{"formula": "Se", "sg": "P3121", "xc": "rev-vdW-DF2", "crystallographic density Dx [g/cm3]": 5.066, "expt.": "density 4.8 g/cm³ (grey, 298 K)"}
{"formula": "NaAgNb6O16", "sg": "C2", "xc": "r²SCAN", "static εr": 27.0}
{"formula": "L12 TiPd3", "sg": "Pm-3m", "case": "ε_biax = +2% in the (001) plane", "xc": "HSE", "electronic DOS in a window of about ±0.2 eV centered on the Fermi energy [states/eV per atom]": 0.300, "average electron speed at the Fermi level [10⁵ m/s]": 3.169, "ΔE vs. the undeformed cell [meV per atom]": 9.350, "average in-plane stress (tensile positive) [GPa]": 4.921}
{"formula": "Ag2In2Se3S", "sg": "Pm", "case": "uniaxial strain ∥ [010]: +1%", "xc": "r²SCAN", "average volume per atom [A^3/atom]": 27.5}
{"formula": "AgSc2AsSe2", "sg": "I-4m2", "xc": "PET-OMAD-S (machine-learned potential)", "elastic modulus C44 [GPa]": 8.15, "νH": 0.442, "polycrystalline longitudinal sound velocity [km/s]": 3.862, "transverse acoustic velocity vT in polycrystalline form [km/s]": 1.248, "Debye temperature (elastic) [K]": 141.3}
{"formula": "Sr4Au4Bi3Sb", "sg": "P-43m", "xc": "MACE-MPA-0 (machine-learned potential)", "modulus of rigidity (Hill average) [GPa]": 13.43, "VRH-averaged elastic modulus E [GPa]": 36.59, "max. Γ phonon freq. (computed cell) [cm-1]": 124.0, "E_mix (ref. SrAuBi and SrAuSb, both F-43m) [meV per atom]": 0.419, "νH": 0.362, "polycrystalline longitudinal sound velocity [km/s]": 2.701}
{"formula": "Ba2ScAuO6", "sg": "Fm-3m", "xc": "r2SCAN+D3(BJ)", "lowest optical phonon frequency at Γ (imaginary shown as negative) [cm-1]": 122.7, "orientationally averaged electronic relative permittivity εr,∞": 5.887, "isotropically averaged refractive index n(λ → ∞)": 2.426, "birefringence (ne − no)": 0.000}
{"formula": "HgMg4SSe4", "sg": "R3m", "xc": "HSE", "crystallographic density Dx [g/cm3]": 4.088, "avg. NN distance rNN [Å]": 2.550, "cell parameter a [Å]": 4.206, "cell parameter along the c axis [Å]": 51.37, "mean distance between the magnesium site and the 4 closest atoms [Å]": 2.558}
{"formula": "La2Ir3Ga", "sg": "R-3m", "xc": "r2SCAN+rVV10", "electronic DOS in a window of about ±0.2 eV centered on the Fermi energy [states/eV per atom]": 0.460}
{"formula": "MgAl2O4", "sg": "Imma", "xc": "PET-OMAD-S+D3(BJ) (machine-learned potential)", "Tr(κL)/3 at 300 K [W m⁻¹ K⁻¹]": 49.16, "Tr(κL)/3 at 300 K with zero isotopic mass variance [W m⁻¹ K⁻¹]": 50.17, "expt.": "MgAl2O4 (spinel, Fd-3m): thermal conductivity 15.1 W/(m K) (ceramic)"}
{"formula": "Ac2SeSBr2", "sg": "P-4m2", "xc": "r2SCAN+D3(BJ)", "mh* (harmonic average over directions) [m_0]": 0.821}
{"formula": "LaPt4Ag", "sg": "F-43m", "xc": "GGA-PBEsol", "compression modulus [GPa]": 181}
{"formula": "In2Ga2S3Se", "sg": "Cm", "xc": "rVV10", "lowest optical phonon frequency at Γ (imaginary shown as negative) [cm-1]": 50.85}
{"formula": "Rb2Cs2Zn4As3P", "sg": "Cm", "xc": "r²SCAN", "mh* (harmonic average over directions) [m_0]": 0.154, "max. Γ phonon freq. (computed cell) [cm-1]": 305.7, "E_mix (ref. RbCsZn2P2 and RbCsZn2As2, both P-3m1) [meV per atom]": 2.706}
{"formula": "Nb3Ni2", "sg": "I4/mmm", "xc": "HSE", "electronic DOS in a window of about ±0.2 eV centered on the Fermi energy [states/eV per atom]": 0.605}
{"formula": "MnPt4", "sg": "I4/m", "xc": "GGA-PBEsol", "remark": "not the ground state", "electronic DOS in a window of about ±0.2 eV centered on the Fermi energy [states/eV per atom]": 1.308, "spin polarisation in the vicinity of the Fermi level [%]": 11.34, "modulus of rigidity (Hill average) [GPa]": 78.42, "VRH-averaged elastic modulus E [GPa]": 212.2, "elastic modulus C11 [GPa]": 336.1, "elastic modulus C12 [GPa]": 183.9}